1. TiCoBi in F-43m: PET-OMat-S+D3(BJ) (machine-learned potential) enthalpy of formation -0.3 eV/atom
2. TaCo₂Al in P4/mmm: LDA enthalpy of formation -0.4 eV/atom
3. Co₃NiAl₄ in Im-3m: GGA-PBEsol enthalpy of formation -0.6 eV/atom
4. Ga2BP3 in P3m1: PET-MAD-S 1.6 (machine-learned potential) enthalpy of formation -0.3 eV/atom
5. TaMoN₂ in P-6m2: r²SCAN enthalpy of formation -0.8 eV/atom
6. VCd₃ in I4/mmm: r²SCAN enthalpy of formation 0.2 eV/atom
7. IrPt3 in Pm-3m: LDA (remark: doubtful: it includes the strain energy of another functional's geometry) enthalpy of formation 0.1 eV/atom
8. Hf2TiC3 in P-3m1: r²SCAN enthalpy of formation -1.1 eV/atom
9. PtCuAl₄ in I422: SevenNet-l3i5 (machine-learned potential) enthalpy of formation -0.5 eV/atom
10. RuVN2 in P-6m2: GGA-PBE enthalpy of formation -0.4 eV/atom
11. LiNi2Sn in Fm-3m: r²SCAN enthalpy of formation -0.2 eV/atom
12. Ba₂NCl in R-3m: SevenNet-l3i5 (machine-learned potential) enthalpy of formation -1.4 eV/atom